First-principles data

MgHfZr₂ (No. 160) was studied in r²SCAN, where its dNN(Hf–Zr) equals 3.14 Å and its shortest Mg–Mg bond length equals 3.18 Å.
MgIrGa (No. 187) was studied in r²SCAN, where its Ir 5d projected DOS at the Fermi level (states/eV per Ir atom) equals 0.39, its Ga 4s projected DOS at the Fermi level (states/eV per Ga atom) equals 0.073 and its Ga 4p projected DOS at the Fermi level (states/eV per Ga atom) equals 0.29.
Ca₄Al₆O₁₃ (No. 217) was studied in r²SCAN, where its magnitude of the Al quadrupole coupling constant equals 0.980 MHz and its highest-frequency Al NQR line equals 0.294 MHz.
Within r²SCAN, Zr₂Ga₃ (No. 43) is found to have a plasma frequency of 3.31 eV, a root-mean-square Fermi velocity of 4.08 ×10⁵ m/s, an electrical resistivity times electron MFP of 19.7 ×10⁻¹⁶ Ω m², a minimum plasma energy ħω_p of 2.58 eV, a maximum plasma energy ħω_p of 4.09 eV and a ρλ product along the best axis of 13.7 ×10⁻¹⁶ Ω m².
Mn₃GeS₇ (No. 1) was studied in HSE06, where its computed direct band gap equals 1.22 eV.
BaCaCo₂Fe₂O₇ (No. 1) was studied in HSE06, where its computed direct band gap equals 2.40 eV.
La₂Zn₃Ge₄ (No. 64) was studied in r²SCAN, where its volume equals 20 Å³ per atom.
Cs2TlPdF6 (Fm-3m) was studied in r²SCAN, where its Pd spin moment magnitude (with SOC) equals 0.69 μB and its total ms (with SOC) equals 1.00 μB per formula unit.